Computed values

* O-covered W(110) (0.50 ML, threefold sites, 2×1), F atom (bonded to 3 W of the surface) of reacted MoF6 (split into F5Mo (on O and W) and F (on W)), coverage 0.88 per nm²: r²SCAN+rVV10 (remark: other products may be lower) shortest F–W_surf bond distance 2.11 Å, d$_{max}$(F–W_surf) 2.36 Å, Δz above the uppermost heavy atom of the adsorbate-free surface 0.3 Å